Calculated properties

Ti(HCl)CpNCl2 adsorbed on N/Ti-terminated TiN(100) by rev-vdW-DF2 (remark: some starts fell apart, so it may be short-lived) → shortest bond from adsorbate Ti to surface N 2.02 Å, shortest bond from adsorbate Ti to surface Ti 2.77 Å, shortest bond from adsorbate C to surface Ti 2.43 Å, shortest bond from adsorbate Cl to surface Ti 2.48 Å, shortest bond from adsorbate N to surface Ti 1.85 Å, Ti-C bond length within the adsorbate 2.57 Å